Simulation summary

With r²SCAN on HSE06 geometries, we obtain for a H_i-V_P pair in zinc-blende GaP (charge -1, spin 1/2, about Cs symmetry, nucleus: H with 1 Ga at 1.59 Å, part of the defect, 2.29 Å from the atom with the most spin) an isotropic hyperfine constant a of the ¹H nucleus of -22.5 MHz, a ¹H anisotropic hyperfine constant b (A∥ = a + 2b) of 8.46 MHz and a ∫(ρ↑ − ρ↓) dV over the atom's Voronoi cell of 0.082 electrons.
Calculations on a H_i-Ca_Ga pair in beta-Ga2O3 (C2/m, No. 12) (charge +1, spin 1/2, on the Ga site with 6 O at a mean 2.00 Å, about C1 symmetry, nucleus: H with 1 O at 1.00 Å, part of the defect, 4.24 Å from the atom with the most spin) with DFT-HSE06 yield an isotropic hyperfine constant a of the ¹H nucleus of 0.00 MHz, a ¹H anisotropic hyperfine constant b (A∥ = a + 2b) of 0.88 MHz and a ∫(ρ↑ − ρ↓) dV over the atom's Voronoi cell of 0.000 electrons.